OH* on Ir(111) at an EtCp precoverage of 1.2 nm⁻² (A = 1.61 nm²) was studied in rev-vdW-DF2, where its net Bader charge on the adsorbate equals -0.46 e, its work function change on adsorption equals 0.05 eV and its highest harmonic wavenumber of the adsorbate equals 3615 cm-1.
A Ga atom (with a share of the trapped electrons; neighbours O at 1.90 and 1.95 Å; H at 1.68 Å; nearest metal Ga at 2.47 Å; 1.2 Å from the defect) at an O vacancy with one H 2.4 Å away (charge -1; as H on metal; the missing O was bonded to 4 Ga; the metals nearest to the vacant site are Ga at 1.2 Å, Ga at 1.5 Å, Ga at 3.2 Å, Ga at 3.4 Å and Ga at 3.4 Å) in amorphous Ga2O3 was studied in HSE06 on r²SCAN geometries (remark: such values missed their lab check; a learned potential made the glass; metals trap two of the electrons), where its quadrupole coupling C_Q of ⁷¹Ga equals -26.9 MHz and its field-gradient asymmetry η equals 0.75.
heavily doped GaSb (F-43m) with 1.56% substitution of Ga by Zn ([Zn] = 2.7×10²⁰ cm⁻³) (without spin-orbit coupling, r2SCAN+rVV10 cell size and shape kept as before doping, periodically spaced neutral dopants) was studied in LAK on r²SCAN geometries (remark: not checked against measurements), where its dopant scattering potential for holes (rms matrix element times cell volume, between states 0.45 Å⁻¹ apart and 0.22 eV from the band edge) equals 46 eV Å³.
atomic H adsorbed on Co/Si-terminated CoSi(100) precovered with 17.9 H per nm² (1.17 nm² cell) was studied in optB88-vdW//rev-vdW-DF2 (remark: the same calculation in rev-vdW-DF2 missed its lab check on clean surfaces), where its formation energy (against H2(g)) equals 0.03 eV and its change in adsorption energy from the clean surface (positive if weaker) equals 0.22 eV.
Within HSE06 on r²SCAN geometries, an O atom (bonded to 1 Ga and 3 Zn; 2.46 Å from the defect) at an O vacancy with one H 4.0 Å away (charge -1; as H on metal; the missing O was bonded to 2 Ga and 2 Zn; the metals nearest to the vacant site are Ga at 1.3 Å, Zn at 1.8 Å, Zn at 2.0 Å, Zn at 3.1 Å and Ga at 3.6 Å) in amorphous In-Ga-Zn-O (In:Ga:Zn = 1:3:6) (remark: such values missed their lab check; a learned potential made the glass; metals trap two of the electrons, and in HSE06 such forms are almost never as stable as charge +1; includes a lasting rearrangement of the glass) is found to have a quadrupole coupling C_Q of ¹⁷O of 1.18 MHz.
Within DD-r²SCAN, Mg on Si's site next to Ti on Si's site in β-Si3N4 (space group P63/m) (net spin 0 μB at charge -2 and 1 μB at charge -3) (remark: the pair isn't bound at some charges; such barriers missed their lab check, and real ones can be far lower) is found to have a classical capture barrier from the configuration-coordinate curves (electron capture at charge -2) of 0.20 eV and a Marcus capture barrier (electron capture at charge -2) of 0.18 eV.
A Hf_La-V_La pair in hexagonal La2O3 (space group P-3m1) (lowest-energy configuration for each charge state) was studied in DD-r²SCAN (remark: the supercell may bias an open shell's anisotropy; not checked against measurements), where its lowest principal value of the elastic dipole (positive if it expands the crystal) (charge -3, Fermi level at the valence band top) equals -0.1 eV, its middle principal value of the elastic dipole (positive if it expands the crystal) (charge -3, Fermi level at the valence band top) equals 7.3 eV and its highest principal value of the elastic dipole (positive if it expands the crystal) (charge -3, Fermi level at the valence band top) equals 8.4 eV.
the surface reaction Rh(CH2CHCH2)3_ads → Rh(CH2CHCH2)2(CH2CHCH)_ads + H_ads on Rh(111) with 10.2 × 10¹⁴ cm⁻² of preadsorbed O (A = 1.57 nm²) was studied in RPBE//rev-vdW-DF2 (remark: an adsorbed state may be short-lived; the reactant is unbound in this method, so this means little), where its activation barrier from the adsorbed reactant equals 0.96 eV.